Calculated properties

According to r2SCAN+rVV10, a (110) slab of CdGe2O5 (space group P-1) has a specific surface energy of 0.94 J/m2. According to DFT (r2SCAN), a (100) slab of Sc3Zn3N (space group Fd-3m) has a specific surface energy of 1.80 J/m2. According to DFT (r2SCAN), a (01-15) slab of Zr3TaCo8 (space group R3m) has a specific surface energy of 2.42 J/m2. At the DFT (r2SCAN) level, a (131) slab of SrPtO3 (space group Cmcm) (remark: may be polar) shows a specific surface energy of 1.48 J/m2.